Simulation summary

Within PBEsol, the band of the umbrella of CH3 bonded to N (6 modes per cell) at the reacting site after the step Zn-O-H* + Hf(NMe2)4 → Zn-O-Hf(NMe2)3* + HNMe2 (earlier: ZnMe2 binds at O-H and loses Me as CH4, then H2O replaces the grafted group's Me with OH, releasing CH4) on α-cristobalite SiO2(101) surface with 4.9 single silanol groups per nm² (cell area 1.6 nm²) (remark: not checked against measurements; the product may have lower forms; rough, from few k-points) is found to have an infrared intensity (per cell, summed over both in-plane directions) of 15 km/mol.
Within rev-vdW-DF2, the band of the rock of CH2 bonded to C and N (mixed with the rock of CH3 bonded to C; the lower in wavenumber of 2 such; 2 modes per cell) at the reacting site before the step O-H* + O-SiH2(NEt2)* → (O)2SiH2* + HNEt2 (earlier: SiH2(NEt2)2 binds at O-H and loses NEt2 as HNEt2) on amorphous InGaZnO4 with 6.9 OH per nm² (1.2 nm² cell) (remark: not checked against measurements; one small patch, and a learned potential made the glass) is found to have an infrared intensity (per cell, field normal to the surface) of 0.7 km/mol.
The band of the symmetric C-H stretch of CH3 bonded to C (2 modes per cell) at the reacting site after the step Ru(dmbd)(CO)3 → Ru(dmbd)(CO)2* + CO* (dmbd = 2,3-dimethylbutadiene) on bare Mo(110) (1.1 nm² cell) was studied in rev-vdW-DF2 (remark: not checked against measurements; the product may have lower forms), where its infrared intensity (per cell, field normal to the surface) equals 11 km/mol.
The band of the antisymmetric N-H stretch of weakly hydrogen-bonded NH2 bonded to Hf and Si (2 modes per cell) at the reacting site after the step N-HfCl3* + N2H4 → N-HfCl2(NHNH2)* + HCl (earlier: HfCl4 binds at N-H and loses Cl as HCl) on β-Si3N4(0001) covered with NH2 (6.0 nm⁻²) and NH (6.0 nm⁻²) (cell area 1.5 nm²) was studied in PBEsol (remark: not checked against measurements; the product may have lower forms; rough, from few k-points), where its infrared intensity (per cell, summed over both in-plane directions) equals 200 km/mol.
Within rev-vdW-DF2, the band of the symmetric W-F stretch of F bonded to W (one mode per cell) at the reacting site before the step WF4* → WF3* + F* (earlier: WF6 dissociates at its bond to F, then the fragment gives F to the face) on pristine Ru(0001) (cell area 1.0 nm²) (remark: not checked against measurements) is found to have an infrared intensity (per cell, field normal to the surface) of 56 km/mol.
Within PBEsol, the band of the bend of CH bonded to two C and Ru (the 5th highest in wavenumber of 5 such; one mode per cell) at the reacting site after the step Si-H* + Ru(EtCp)(dmpd) → Si-Ru(EtCp)* + Hdmpd (dmpd = 2,4-dimethylpentadienyl) on H-passivated Si(100)-2×1 surface made up of H–Si–Si–H dimers (cell area 1.2 nm²) (remark: not checked against measurements; the product may have lower forms) is found to have an infrared intensity (per cell, field normal to the surface) of 5.3 km/mol.
The band of the bend of OH bonded to Hf and Ru (mixed with the antisymmetric Ru-C stretch of CH bonded to two C and Ru; the lower in wavenumber of 2 such; one mode per cell) at the reacting site after the step O-H* + Ru(EtCp)(dmpd) → O-Ru(EtCp)* + Hdmpd (dmpd = 2,4-dimethylpentadienyl) on hydroxylated m-HfO2(-111) surface (OH coverage: 2.3 nm⁻² terminal, 2.3 nm⁻² bridging) (cell area 1.3 nm²) was studied in PBEsol (remark: not checked against measurements; the product may have lower forms), where its infrared intensity (per cell, field normal to the surface) equals 8.5 km/mol.
The band of the O-H stretch of OH bonded to Al (one mode per cell) at the reacting site before the step O-H* + SiMe3(NMe2) → O-SiMe3* + HNMe2 on hydroxylated (1-102) surface of α-Al2O3 at OH coverages of 4.1 nm⁻² (terminal) and 4.1 nm⁻² (bridging) (cell area 1.2 nm²) was studied in rev-vdW-DF2 (remark: not checked against measurements), where its infrared intensity (per cell, field normal to the surface) equals 15 km/mol.